Computed values

We ran PET-OMat-S (machine-learned potential) on TaNi2Si2 (I4/mmm) and found that its volume is 12.9 Å³/atom. When Pb3Sn3S2Se4 (P-3m1, #164) (under uniaxial strain of +2.25% in the [1-100] direction) is calculated with HISS+SOC, the volume is 27.1 Å³/atom. When Sc3Pd2Ag (P4/mmm, #123) is calculated with HSE06, the volume is 18.7 Å³/atom. We ran HSE06 on Ir3Si (I4/mcm, #140) and found that its volume is 13.5 Å³/atom.